formula	symmetry	system	theory	remark	result
Si(100)(2×1)-Cl, one Cl atop each dimer atom	-	etch step Cl2(g) → Cl (held as an anion, near the surface but with no covalent bond to it) + Cl (on the site's own Si and its neighbour Si), with the surface's Si-Si (the named bond) parted (the first reaction of Cl2 near the Si-Si dimer bond of (*Si)2(*SiCl)SiCl), in-plane supercell area: 1.18 nm2	HSE06-D3(BJ)//r²SCAN+rVV10	not checked against measurements	binding energy of the reactant on the surface before reaction (negative if bound) -0.19 eV; energy change from the separated reactants to the product -0.04 eV
EtSH adsorbed on bare GaN(10-10)	-	coverage 1.01 per nm², reacted: split into C2H5S (on Ga) and H (on N), 1 S-H bond opened	rev-vdW-DF2//r²SCAN+rVV10	not checked against measurements; other products may be lower	reactive adsorption energy from the gas (negative if exothermic) -2.59 eV
a-Ga-Zn-O (cation ratio Ga:Zn = 5:1)	-	Ga atom (neighbours O at 1.81, 1.86, 1.88 and 1.93 Å; nearest metal Zn at 2.93 Å; 4.47 Å from the defect) at an O vacancy (charge +1; the missing O was bonded to 3 Ga; nearest metals Ga at 1.9 Å, Ga at 2.1 Å, Ga at 2.2 Å, Zn at 2.9 Å and Ga at 3.0 Å)	HSE06 on r²SCAN geometries	a learned potential made the glass; it may ionize in a larger cell; this form is never the stable one in HSE06	s-projected atomic spin population (PAW sphere) 0.007 electrons; np↑ − np↓ within the atomic PAW sphere 0.005 electrons; d-projected spin population within the atomic PAW sphere 0.001 electrons
gas-phase EI fragmentation SiFI2 + e⁻ → [SiI2]⁺ + F + 2e⁻	-	-	ωB97M-V//ωB97X-D3(BJ)	not checked against measurements	thermochemical onset at 0 K 13.36 eV
gas-phase reaction PdCl2(cod) → PdCl2 + cod	-	cod: 1,5-cyclooctadiene	a collision-limit estimate on ωB97M(2)//PBE0-D3(BJ)	not checked against measurements; spin-orbit coupling is treated only roughly	upper bound on log10(k∞/s⁻¹) at 200 °C -13.9; upper bound on log10(k∞/s⁻¹) at 300 °C -8.1; upper bound on log10(k∞/s⁻¹) at 400 °C -4.0
InGaZnO4 (amorphous, low density, 4.75 g/cm³)	-	In atom (with a share of the trapped electrons; neighbours O at 2.10, 2.16, 2.18, 2.20 and 2.57 Å; nearest metal In at 3.04 Å; 1.93 Å from the defect) at an O vacancy (charge 0; the missing O was bonded to 3 In; nearest metals In at 1.8 Å, In at 1.9 Å, In at 2.3 Å, Ga at 3.2 Å and Zn at 3.6 Å)	r²SCAN ΔSCF	not checked against measurements; a learned potential made the glass	In 3d core-level binding energy shift relative to the In average in the defect-free film -0.61 eV
Lu7Te	Cmcm	r2SCAN structure, axes a < b < c	HSE06 + Boltzmann transport with a constant mean free path	the same calculation in r2SCAN missed its lab check; a lower, magnetic state may exist; so anisotropic that a polycrystal's value can lie far from the mean	single-band carrier concentration at 295 K from the absolute value of the mean RH 2.10 ×10²² cm⁻³; Hall mobility per nm of mean free path at 295 K 1.10 cm2/V·s
gas-phase reaction Ti(OMe)4 + HF → TiF(OMe)3 + MeOH	-	-	transition-state theory on ωB97M-V//PBE0-D3(BJ)	not checked against measurements; the reactants first form a complex; the barrier from the reactants' complex may be much higher	log10 k_eff (s⁻¹) per molecule at 100 Pa co-reactant pressure and 200 °C 5.1; log10 k_eff (s⁻¹) per molecule at 100 Pa co-reactant pressure and 300 °C 4.7; log10 k_eff (s⁻¹) per molecule at 100 Pa co-reactant pressure and 400 °C 4.4
amorphous carbon-doped silicon oxide (SiCOH) with a methyl/Si molar ratio of one third (represented by Si30C10O55H30)	-	reaction Si-CH3 + H2 → Si-H + CH4 of one molecule with one Si-CH3 bond, one typical bond, r = 1.83 Å, θ(Si–C–X) = 110°/111°/112°, nearest neighbors of attacked Si: 3 O and 1 C, of leaving C: 3 H and 1 Si	PBE0-D3(BJ) on r²SCAN+rVV10 geometries	barely checked against measurements; the glass is a bond-switching model; other bonds change too; probably about 0.2 eV too low, to judge by coupled cluster on molecules	saddle-point energy (isolated molecule + pristine glass taken as zero) 2.95 eV; reaction barrier measured from the molecule's most stable state beside the bond 2.98 eV
non-crystalline In–Ga–Zn oxide with [In]:[Ga]:[Zn] = 1:2:1	-	In atom (with a share of the trapped electrons; neighbours O at 2.16, 2.23, 2.32 and 2.35 Å; nearest metal Ga at 2.79 Å; 4.42 Å from the defect) at interstitial H (charge -1; as a hydroxyl; nearest metals Zn at 2.5 Å, Zn at 2.5 Å, Zn at 2.5 Å, Ga at 3.2 Å and Ga at 3.2 Å)	r²SCAN	a learned potential made the glass; metals trap two of the electrons, and in HSE06 such forms are almost never as stable as charge +1; includes a lasting rearrangement of the glass	number of s electrons gained within the atom's sphere on introducing the defect 0.15
non-crystalline In–Ga–Zn oxide with [In]:[Ga]:[Zn] = 2:1:1	-	Ga atom (neighbours O at 1.79, 1.83, 1.85 and 1.89 Å; nearest metal Zn at 3.06 Å), melt-quench model no. 5, without defects	r²SCAN	not checked against measurements; a learned potential made the glass	initial-state Ga 1s core-level shift (CLS) from the mean Ga binding energy in the defect-free film -0.30 eV
non-crystalline In–Ga–Zn oxide with [In]:[Ga]:[Zn] = 2:2:1	-	O atom (bonded to 2 In, 1 Ga and 1 Zn at 1.88 to 2.25 Å), melt-quench model no. 2, without defects	r²SCAN with semicore states	such values missed their lab check; a learned potential made the glass	electric quadrupole coupling constant C_Q of the O-17 nucleus 1.59 MHz
clean C54-TiSi2(001)	-	surface Si atom (bonded to 2 Si and 3 Ti, and to F of the adsorbate; level with the adsorbate-free surface's top heavy atom; one of 2 alike) beside reacted octafluorocyclobutane (split into F (on Ti), C4F5 (on Ti) and 2 × F (on Si and Ti)), areal coverage of 0.64 per square nanometer	PBEsol ΔSCF on r²SCAN+rVV10 geometries	its lab check passed, but had no case like this; the thin slab distorts; the surface is metastable, as it has a lower form; other products may be lower	Si 2p3/2 core-level binding energy (CLBE, Fermi-level reference, aligned to one measured peak) 100.13 eV; XPS chemical shift of Si 2p3/2 from the substrate component 0.97 eV
wz-GaN with a cation-site Lu concentration of 33.3%	-	(0001) film, in-plane biaxial strain -1%, a single quasi-random Ga32Lu16N48 configuration	LDA	the same calculation in r2SCAN+rVV10 missed its lab check	ε∞,⊥ 6.21; electronic dielectric constant along [0001] 6.37
added Na atom in a-W4N	-	relaxation started from the biggest holes in the network, averaged over sites	PBEsol on r²SCAN geometries	not checked against measurements; a learned potential made the glass; the glass settled further at some sites	formation energy in the Na-rich limit (bulk Na reference) 2.69 eV
non-crystalline In–Ga–Zn oxide with [In]:[Ga]:[Zn] = 2:1:3	-	In atom (bonded to 6 O; 3.30 Å from the defect) at an O vacancy holding two H (charge 0; as two H on metals; the missing O was bonded to 1 In and 2 Zn; nearest metals Zn at 2.2 Å, In at 2.2 Å, Zn at 2.4 Å, In at 2.9 Å and Zn at 3.2 Å)	r²SCAN	not checked against measurements; a learned potential made the glass; with the core hole its sign may differ	initial-state In 1s core-level shift (CLS) from the mean In binding energy in the defect-free film -0.07 eV; initial-state In 1s core-level binding energy shift relative to the same atom in the defect-free structure 0.03 eV